Si-I, Be interstitial, defect with full tetrahedral symmetry, q = +2 by RPBE at r2SCAN's lattice → average Be–Si bond length (4 bonds of the defect Be, 64-site supercell, single k-point) 2.408 Å